amorphous In-Zn oxide (In:Zn = 1:3), O atom (bonded to 1 In and 3 Zn; 3.08 Å from the defect) at an O vacancy holding two H (charge +2; as one H on metal and a hydroxyl; the missing O was bonded to 1 In and 3 Zn; nearest metals Zn at 1.9 Å, Zn at 1.9 Å, In at 2.4 Å, Zn at 2.5 Å and Zn at 3.0 Å) by r²SCAN (remark: such values missed their lab check; a learned potential made the glass) -> C_Q(¹⁷O) 1.14 MHz, quadrupolar asymmetry 0.68